DFT results

According to r²SCAN, fcc Ag symmetric tilt Σ5 (310)/[001] GB with S solute (most favorable segregation site, 1 solute per 1.07 nm²) has a r_min(S–Ag) measured from the solute of 2.54 Å, an atoms-in-molecules (AIM) charge of the S solute atom of -0.71 e and a Voronoi atomic volume of segregated S of 18.4 Å³.